First-principles data

| compound | symmetry | case | method | remark | result |
|---|---|---|---|---|---|
| SiO$_2$(101) (α-cristobalite, 4.9 single silanols/nm²) | - | band of the Si-O stretch of OH bonded to Si (mixed with the motion of the slab's own bonds; the lower in wavenumber of 2 such; one mode per cell) at the reacting site before the step O-HfCl3* + H2O2 → O-HfCl2(OOH)* + HCl (earlier: HfCl4 binds at O-H and loses Cl as HCl), 1.6 nm² cell | DFT (PBEsol) | - | mean length of the bonds involved in the stretch 1.643 Å |
| OH-terminated α-Al$_2$O$_3$(0001) with terminal and bridging OH densities of 5.1 and 5.1 nm⁻², respectively | - | surface O atom (bonded to 3 Al; 2.4 Å below the adsorbate-free surface's top heavy atom) beside reacted HCl (split into Cl (with no bond to the surface) and H (on O)), coverage 0.73 per nm² | HSE06 ΔSCF on r2SCAN+rVV10 geometries | its lab check passed, but had no case like this; other products may be lower | O 1s binding energy (referenced to the vacuum level of the adsorbate-free surface, calibrated to one measured line) 536.15 eV; O 1s chemical shift referenced to the substrate's own O 1s line -0.34 eV |
| Mg$_3$CdTe$_4$ | #215 | substitutional Pb on the Mg site, an ordered alloy, in the growth that favours it most, with chemical potentials relative to the elements of 0 eV for Pb and -1.08 eV for Mg | r2SCAN+rVV10 with HSE06 band edges | not checked against measurements | energy of formation for net charge +2 with the electron chemical potential at the VBM -0.24 eV; energy of formation for net charge +1 with the electron chemical potential at the VBM 0.04 eV; energy of formation for net charge 0 with the electron chemical potential at the VBM 0.92 eV; defect formation enthalpy with the Fermi energy at midgap 0.92 eV |
| In-Zn-O in the amorphous phase (In:Zn at. ratio 2:1) | - | In atom (bonded to 5 O; 2.97 Å from the defect) at an O vacancy holding one H (charge +1; as H on metal; the missing O was bonded to 2 In and 2 Zn; nearest metals Zn at 1.8 Å, Zn at 2.0 Å, In at 2.1 Å, In at 3.0 Å and In at 3.7 Å) | LAK on r2SCAN geometries | such values missed their lab check, which had only other elements; a learned potential made the glass; includes a lasting rearrangement of the glass | indium-115 quadrupolar coupling C_Q 189 MHz |
| antimony telluride (Sb$_2$Te$_3$) | - | Te primary knock-on atom (PKA), tetradymite structure, bonded to 6 Sb, 140-atom cell at 0 K, at r2SCAN+rVV10's lattice, kicked along [-0.35 1 -0.65 0.03], 36° from pointing at a bonded neighbour, on a line that passes 0.9 Å from the Te atom 4.2 Å ahead | r2SCAN molecular dynamics | - | maximum kinetic energy of any atom other than the PKA at a recoil energy of 6.91 eV 1.5 eV; maximum kinetic energy of any atom other than the PKA at a recoil energy of 9.95 eV 2.1 eV; maximum kinetic energy of any atom other than the PKA at a recoil energy of 10.9 eV 2.3 eV; maximum kinetic energy of any atom other than the PKA at a recoil energy of 11.9 eV 2.5 eV |
| pristine W(110) surface | - | reaction SiH2* → SiH* + H* (further dissociation; following SiH4 → SiH3* + H* and then SiH3* → SiH2* + H*; the grafted Si is bonded to four W of the surface), 1.13 nm² cell | RPBE//r2SCAN+rVV10 | not checked against measurements | forward reaction barrier, E$_a$,fwd 0.03 eV; ΔE‡_rev 0.39 eV |
| gaseous Co(CO)(NO)(PMe3) | - | name: carbonyl(nitrosyl)(trimethylphosphine)cobalt | ωB97M-V//ωB97X-D3(BJ) | spin-contaminated | proportion of Co 3d character in the extra electron's orbital in the optimised anion structure 87 %; proportion of Co 4s character in the extra electron's orbital in the optimised anion structure 10 %; r.m.s. radius of the attached electron's orbital in the geometry-optimised anion 1.0 Å |
| AlN(0001) with F at three quarters of a monolayer relative to top Al, after HF adsorption of 4.0 per nm² | - | 1.00 nm² cell | r2SCAN+rVV10 | a rebuilt layer, which a real surface needn't reach; the polar slab has an unscreened field | pre-modification mean Bader charge of surface Al that becomes bonded to 1 added F 2.52 e; q_Al from Bader analysis, averaged over surface Al with 1 bonded added F, after modification 2.54 e; d$_{bb}$(Al–N), mean over intact back bonds, before modification, surface Al bonded to 1 added F 1.905 Å; d$_{bb}$(Al–N), mean over intact back bonds, after modification, surface Al bonded to 1 added F 1.873 Å |